First-principles data

SrTa2S5O [Cm], +1% uniaxial strain along [001] by DFT-PBEsol (remark: without LO-TO splitting) -> highest phonon wavenumber at q = 0 (without LO–TO splitting) 553 1/cm
Cs2MoO2S2 [C2/c], -3.6% equibiaxial strain in (001), other strain components zero by DFT-r2SCAN (remark: without LO-TO splitting) -> highest phonon wavenumber at q = 0 (without LO–TO splitting) 893 1/cm
ScBr2I [C2/m] by rVV10 (remark: doubtful: it relaxed to a cell whose proportions differ from the given one's by over 8%; without LO-TO splitting) -> highest phonon wavenumber at q = 0 (without LO–TO splitting) 276 1/cm
InGa4P2Sb3 [R3m], keeping the InGa4P2As3 lattice by DFT-r2SCAN (remark: without LO-TO splitting) -> highest phonon wavenumber at q = 0 (without LO–TO splitting) 416 1/cm
CaYCo2Ge2 [P-3m1] by DFT-HSE06 (remark: without LO-TO splitting) -> highest phonon wavenumber at q = 0 (without LO–TO splitting) 240 1/cm
GaSbTe3 [P21/m] by DFT-PBEsol (remark: without LO-TO splitting) -> highest phonon wavenumber at q = 0 (without LO–TO splitting) 188 1/cm
ZnZrF6 [R-3], -0.8% [0001] uniaxial strain by DFT-r2SCAN (remark: without LO-TO splitting) -> highest phonon wavenumber at q = 0 (without LO–TO splitting) 660 1/cm
KAuI2 [C2/m] by DFT-r2SCAN (remark: without LO-TO splitting) -> highest phonon wavenumber at q = 0 (without LO–TO splitting) 196 1/cm
YWF6 [Fm-3m] by DFT-HSE06 (remark: doubtful: the result may have an error that comes from the set-up or the analysis; without LO-TO splitting) -> highest phonon wavenumber at q = 0 (without LO–TO splitting) 469 1/cm
MgCd2HgTe4 [P-42m], pressure: 4 GPa by DFT-r2SCAN (remark: without LO-TO splitting) -> highest phonon wavenumber at q = 0 (without LO–TO splitting) 284 1/cm
Zr4GeSi [I422] by DFT-r2SCAN (remark: without LO-TO splitting) -> highest phonon wavenumber at q = 0 (without LO–TO splitting) 322 1/cm
NbCdBr4 [C2/m], on the lattice of NbCdI4 by HSE06+D3(BJ) (remark: without LO-TO splitting) -> highest phonon wavenumber at q = 0 (without LO–TO splitting) 247 1/cm
solid hydrogen peroxide (HO), pressure: 8 GPa by DFT (LDA) (remark: without LO-TO splitting) -> highest phonon wavenumber at q = 0 (without LO–TO splitting) 2615 1/cm
V4C3 [C2/m] by PET-MAD-S 1.6 (machine-learned potential) (remark: without LO-TO splitting) -> highest phonon wavenumber at q = 0 (without LO–TO splitting) 713 1/cm
Mg2Pd2Zn [Immm] by DFT-PBEsol (remark: without LO-TO splitting) -> highest phonon wavenumber at q = 0 (without LO–TO splitting) 301 1/cm
CsCl-type TiCo, applied [001]–[110] shear of +6.75% by DFT-PBEsol (remark: without LO-TO splitting) -> highest phonon wavenumber at q = 0 (without LO–TO splitting) 251 1/cm
Ba2In2O5 [Ima2] by DFT-r2SCAN (remark: without LO-TO splitting) -> highest phonon wavenumber at q = 0 (without LO–TO splitting) 643 1/cm
Al4NAs2Bi [I-4] by DFT-r2SCAN (remark: without LO-TO splitting) -> highest phonon wavenumber at q = 0 (without LO–TO splitting) 548 1/cm
orthorhombic GeS, under uniaxial strain of +1.6% in the [001] direction, other dimensions fixed by r2SCAN+rVV10 (remark: without LO-TO splitting) -> highest phonon wavenumber at q = 0 (without LO–TO splitting) 340 1/cm
MoPtAl2 [P4/mmm], -3% equibiaxial strain in (001), other strain components zero by DFT-r2SCAN (remark: without LO-TO splitting) -> highest phonon wavenumber at q = 0 (without LO–TO splitting) 397 1/cm
LaRuCuB2 [I-4m2] by PET-OMat-S (machine-learned potential) (remark: without LO-TO splitting) -> highest phonon wavenumber at q = 0 (without LO–TO splitting) 492 1/cm
Sn3Si2 [Imm2] by DFT-HSE06 (remark: without LO-TO splitting) -> highest phonon wavenumber at q = 0 (without LO–TO splitting) 400 1/cm
ScPdGa5 [P4/mmm] by HISS (remark: without LO-TO splitting) -> highest phonon wavenumber at q = 0 (without LO–TO splitting) 254 1/cm
Ti3Rh2NiGaAl2 [Amm2] by SevenNet-0 (machine-learned potential) (remark: without LO-TO splitting) -> highest phonon wavenumber at q = 0 (without LO–TO splitting) 273 1/cm
TiO2 [R3m] by r2SCAN+D3(BJ) (remark: without LO-TO splitting) -> highest phonon wavenumber at q = 0 (without LO–TO splitting) 761 1/cm; vs expt.: TiO2 (rutile, P42/mnm): highest zone-centre phonon 826 cm⁻¹ (Raman-active B2g mode)
SnPb5S6 [P-31m] by optPBE-vdW (remark: without LO-TO splitting) -> highest phonon wavenumber at q = 0 (without LO–TO splitting) 232 1/cm
MgHfPd2 [Fm-3m] by DFT-r2SCAN (remark: without LO-TO splitting) -> highest phonon wavenumber at q = 0 (without LO–TO splitting) 264 1/cm
AgGa4AlS8 [P-42m], keeping the AgGa4AlSe8 lattice by DFT-PBEsol (remark: without LO-TO splitting) -> highest phonon wavenumber at q = 0 (without LO–TO splitting) 413 1/cm
Al2Ga2PAs3 [Pmm2] by GFN1-xTB (tight binding) (remark: without LO-TO splitting) -> highest phonon wavenumber at q = 0 (without LO–TO splitting) 380 1/cm
CaRhAl4Si2 [P4/mmm] by DFT-PBEsol (remark: without LO-TO splitting) -> highest phonon wavenumber at q = 0 (without LO–TO splitting) 449 1/cm
K6Hg3O [C2/m], pressure: 1 GPa by DFT-r2SCAN (remark: without LO-TO splitting) -> highest phonon wavenumber at q = 0 (without LO–TO splitting) 302 1/cm
La4ZrPb3O4 [I4mm] by MACE-MPA-0 (machine-learned potential) (remark: without LO-TO splitting) -> highest phonon wavenumber at q = 0 (without LO–TO splitting) 461 1/cm